First-principles data

When an inhibitor layer of butylsilane (bound by SiH3(nBu) → SiC4H11* + ½ H2) on bare Cu(111) (1.48 nm² cell) is calculated with r2SCAN+rVV10 (remark: this method missed its lab check on layers' densities and losses; a denser layer of further products may form), the reaction energy per added molecule from 5.4 to 6.1 per nm² is -1.26 eV.
We ran ωB97M-V//ωB97X-D3(BJ) on the gas-phase ion-pair formation e⁻ + SeH(SMe) → Se(SMe)⁺ + H⁻ + e⁻ (remark: not checked against measurements) and found that its thermodynamic threshold (T = 0 K) is 10.50 eV.